DFT results

ZrSn2S3Se3 in P3m1, No. 156, arsenic-on-sulfur substitution (site 3 of 3), 1 in 12 by SevenNet-0+D3(BJ) (machine-learned potential) => energy of substitution 1.03 eV
YCrO4F in C2/m, No. 12, sulfur-on-oxygen substitution (site 1 of 3), 1 in 16 by GAM (remark: doubtful: it includes the strain energy of another functional's geometry) => energy of substitution 2.63 eV
tetragonal scheelite BiVO4 in I41/a, Nb substituting for Bi, 1 in 4 by r2SCAN meta-GGA => energy of substitution -2.34 eV
CsCl-type VRu, germanium-on-vanadium substitution, 1 in 16 by r2SCAN+D3(BJ)-ATM (remark: doubtful) => energy of substitution -1.59 eV